Computed values

r²SCANh run on AcPSe3 (space group P21/m, No. 11) (remark: without LO-TO splitting) finished: ω_max(Γ) = 385 cm-1
r²SCAN run on RbNa2PO4 (space group Pmn21, No. 31) finished: formation energy per atom = -2.36 eV atom⁻¹